{"formula": "bare TiN(100) compared with a-Si3N4 terminated by 4.3 NH2 and 4.3 NH groups per nm²", "case": "initial uptake of tricarbonyl(1,3-cyclohexadiene)ruthenium after the inhibitor butanethiol (100 Pa; a full layer wherever it stays), 10 Pa precursor partial pressure", "xc": "transition-state theory on rev-vdW-DF2//r2SCAN+rVV10 (no better than guessing on published processes)", "remark": "this method missed its lab check on sticking probabilities; first steps on ideal surfaces, not a film's selectivity; one patch of a glass that a learned potential made; the slab has a lower form; this approach missed its lab check on selectivity; uptake on TiN(100) is rough", "orders of magnitude in uptake-rate ratio, TiN(100) over Si3N4, at 150 °C": -52.0, "orders of magnitude in uptake-rate ratio, TiN(100) over Si3N4, at 250 °C": -42.3, "orders of magnitude in uptake-rate ratio, TiN(100) over Si3N4, at 350 °C": -35.7}